Simulation summary

ZrRuRhGa in F-43m, cubic, Ti-for-Zr substitution, 1 in 8; DFT-r2SCAN; a-axis lattice constant 6.239 angstrom; ⟨dNN⟩ (dopant site, 8-fold coordination) 2.647 angstrom; ΔV_atom/V_atom -1.203 %